Calculated properties

| Crystal | Case | Method | Remark | Result |
|---|---|---|---|---|
| trisilylamine adsorbed on bare rutile SnO2(110) | coverage 0.78 per nm², intact | ωB97M-V//r²SCAN+rVV10 | not checked against measurements; depends on the slab's thickness; at best metastable, as a reacted form is lower in r2SCAN+rVV10 | adsorption energy, defined as E(adsorbate/surface) − E(surface) − E(free adsorbate) -1.86 eV |
| atomic I adsorbed on Al/Ni-terminated NiAl(110) precovered with 4.3 I per nm² | 0.94 nm² cell | optB88-vdW//rev-vdW-DF2 | the same calculation in rev-vdW-DF2 missed its lab check on clean surfaces | energy of adsorption (negative = exothermic) -2.33 eV; adsorption energy difference from the bare surface (positive if weaker) 0.35 eV |
| SnBr₄ on the (101) face of low-cristobalite SiO₂ bearing 4.9 single silanol groups per nm² | coverage 0.61 per nm², intact | rev-vdW-DF2//r²SCAN+rVV10 | the same calculation in r2SCAN+rVV10 missed its lab check | adsorption energy, defined as E(adsorbate/surface) − E(surface) − E(free adsorbate) -0.46 eV |
| AlEt3 adsorbed on bare amorphous InGaZnO4 | coverage 0.86 per nm², intact | HSE06-D3//r²SCAN+rVV10 | not checked against measurements; one small patch, and a learned potential made the glass; counts from the monomer, though the vapour can be largely dimers; at best metastable, as a reacted form is lower in r2SCAN+rVV10 | adsorption energy, defined as E(adsorbate/surface) − E(surface) − E(free adsorbate) -2.75 eV |
| SiH3(NiPr2) adsorbed on amorphous HfO2 with 6.7 OH per nm² | coverage 0.84 per nm², intact | RPBE-D3//r²SCAN+rVV10 | not checked against measurements; one small patch, and a learned potential made the glass | adsorption energy, defined as E(adsorbate/surface) − E(surface) − E(free adsorbate) -0.97 eV |
| SiCl₂ adsorbate on the silicon-terminated (112) face of tetragonal-phase MoSi₂ | - | optB88-vdW//rev-vdW-DF2 | the same calculation in rev-vdW-DF2 missed its lab check | energy of adsorption (negative = exothermic) -2.11 eV; formation energy referenced to gas-phase HCl, SiH₄ and H₂ -2.36 eV |
| 3-hexyne adsorbed on bare Ru(0001) | coverage 0.99 per nm², intact | rev-vdW-DF2 | the same calculation in r2SCAN+rVV10 missed its lab check | adsorption energy, defined as E(adsorbate/surface) − E(surface) − E(free adsorbate) -3.23 eV |
| SiBr₄ on mono-H-terminated Si(100)-(2×1), both dimer atoms carrying one H each | coverage 0.85 per nm², intact | HSE06-D3//r²SCAN+rVV10 | not checked against measurements | adsorption energy, defined as E(adsorbate/surface) − E(surface) − E(free adsorbate) -0.58 eV |
| N,N'-dimethylacetamidine adsorbed on hydroxylated α-Al2O3(0001), with 15.3 bridging OH per nm² | coverage 0.73 per nm², intact | RPBE-D3//r²SCAN+rVV10 | not checked against measurements | adsorption energy, defined as E(adsorbate/surface) − E(surface) − E(free adsorbate) -0.91 eV |
| SF₄ adsorption complex on clean Rh(111) | coverage 1.01 per nm², intact | r²SCAN+rVV10 | this method missed its lab check | adsorption energy, defined as E(adsorbate/surface) − E(surface) − E(free adsorbate) -1.48 eV |
| toluene adsorbed on bare Cu(111) | coverage 1.14 per nm², intact | rev-vdW-DF2 | the same calculation in r2SCAN+rVV10 missed its lab check | adsorption energy, defined as E(adsorbate/surface) − E(surface) − E(free adsorbate) -0.68 eV |
| 3-hexyne adsorbed on Co(0001), with a full layer of H in fcc hollows | coverage 1.19 per nm², intact | rev-vdW-DF2 | not checked against measurements; at best metastable, as a reacted form is lower in r2SCAN+rVV10 | adsorption energy, defined as E(adsorbate/surface) − E(surface) − E(free adsorbate) -0.78 eV |
| acetylacetone (enol) adsorbed on bare NiSi(010), in the setting Pnma, whose b is the shortest axis | coverage 0.89 per nm², intact | r²SCAN+rVV10 | not checked against measurements; the thin slab distorts; the surface is metastable, as it has a lower form | adsorption energy, defined as E(adsorbate/surface) − E(surface) − E(free adsorbate) -2.48 eV |
| HfCp(NMe2)3 adsorbed on hydroxylated monoclinic ZrO2(-111), with 4.5 bridging OH per nm² | coverage 0.75 per nm², intact | r²SCAN+rVV10 | not checked against measurements; at best metastable, as a reacted form is lower in r2SCAN+rVV10 | adsorption energy, defined as E(adsorbate/surface) − E(surface) − E(free adsorbate) -1.30 eV |
| HfBr₄ on bare alpha-MoO₃(010) | coverage 0.77 per nm², intact | ωB97M-V//r²SCAN+rVV10 | not checked against measurements | adsorption energy, defined as E(adsorbate/surface) − E(surface) − E(free adsorbate) -0.58 eV |
| atomic O adsorbed on diamond(111), with one H on each top C atom | coverage 1.14 per nm² | r²SCAN+rVV10 | not checked against measurements; the gap nearly closes, so it's sensitive to the cell and method; at best metastable, as a reacted form is lower in r2SCAN+rVV10 | adsorption energy, defined as E(adsorbate/surface) − E(surface) − E(free adsorbate) -0.42 eV; adsorption energy referenced to half a gas-phase O₂ molecule 2.42 eV |
| H-adsorbed freestanding monolayer WS₂ | coverage 0.72 per nm² | ωB97M-V//r²SCAN+rVV10 | not checked against measurements | adsorption energy, defined as E(adsorbate/surface) − E(surface) − E(free adsorbate) -0.37 eV; adsorption energy referenced to half a gas-phase H₂ molecule 1.99 eV |
| W(NtBu)2(NMe2)2 adsorbed on Mo(110), with half a layer of O in threefold hollows (2×1) | coverage 0.55 per nm², intact | r²SCAN+rVV10 | not checked against measurements | adsorption energy, defined as E(adsorbate/surface) − E(surface) − E(free adsorbate) -2.45 eV |
| atomic oxygen on hydrogen-terminated germanium (100) (2×1) with one hydrogen per dimer atom | coverage 0.78 per nm² | rev-vdW-DF2//r²SCAN+rVV10 | not checked against measurements; at best metastable, as a reacted form is lower in r2SCAN+rVV10; a bond of the surface opens | adsorption energy, defined as E(adsorbate/surface) − E(surface) − E(free adsorbate) -5.46 eV; adsorption energy referenced to half a gas-phase O₂ molecule -2.38 eV |
| AlCl adsorbed on Al-terminated θ-CuAl2(001) precovered with 15.7 Al per nm² | 1.46 nm² cell | rev-vdW-DF2 | this method missed its lab check on clean surfaces; the surface itself rearranges; an adsorbed state may be short-lived | energy of adsorption (negative = exothermic) -1.85 eV; adsorption energy difference from the bare surface (positive if weaker) -0.16 eV |
| Hf(NMe2)4 adsorbed on bare GaAs(110) | coverage 0.74 per nm², intact | HSE06-D3//r²SCAN+rVV10 | the same calculation in r2SCAN+rVV10 missed its lab check | adsorption energy, defined as E(adsorbate/surface) − E(surface) − E(free adsorbate) -2.26 eV |
| TiCl₄ on fluorinated bixbyite Y₂O₃(111) (3.1 bridging F/nm²) | coverage 0.52 per nm², intact | r²SCAN+rVV10 | not checked against measurements; partly dissociated, with a bond stretched by over 18%; a bond of the surface opens | adsorption energy, defined as E(adsorbate/surface) − E(surface) − E(free adsorbate) -2.84 eV |
| tricarbonyl(2,3-dimethylbutadiene)ruthenium adsorbed on TiN(111), with a full layer of O in the places of the next N | coverage 1.08 per nm², intact | r²SCAN+rVV10 | not checked against measurements; an idealized termination | adsorption energy, defined as E(adsorbate/surface) − E(surface) − E(free adsorbate) -0.65 eV |
| PF₃ adsorbed on Si-terminated MnP-type RhSi(011) (axes b < a < c) | - | optB88-vdW//rev-vdW-DF2 | the same calculation in rev-vdW-DF2 missed its lab check | energy of adsorption (negative = exothermic) -1.17 eV; formation energy referenced to gas-phase HF, PH₃ and H₂ -2.72 eV |